Calculated properties

Formula, Symmetry, System, Theory, Remark, Substitution energy [eV]
monoclinic wolframite ScNbO4, -, "point defect Ag_Nb, substituted fraction x = 1/4", r²SCAN+D3(BJ)-ATM, -, 12.7
bixbyite Sc2O3, -, "point defect Lu_Sc (site 1 of 2), substituted fraction x = 1/16", LDA, doubtful: it includes the strain energy of another functional's geometry, 0.2
Mg9Si5, P63/m, "Zn substituting for Mg (4-fold site), 1 in 18", r²SCAN, -, 0.3
Ga8Te4SeS3, Pm, "Br substituting for Te (site 4 of 4), 1 in 8", rVV10, -, -0.1
TiGeTe4, Cmc21, "point defect P_Te (site 4 of 4), substituted fraction x = 1/24", HSE06+D3(BJ), -, 0.8
Ir4Cu, I4/m, "point defect Au_Cu, substituted fraction x = 1/8", PBEsol, -, 1.0
Ta5AlSi2, Fmmm, "point defect In_Al, substituted fraction x = 1/4", r²SCAN+SOC, -, 1.3
Ga3Al3N5P, Cm, "point defect C_N (site 1 of 5), substituted fraction x = 1/15", mBEEF, doubtful: it includes the strain energy of another functional's geometry, 2.1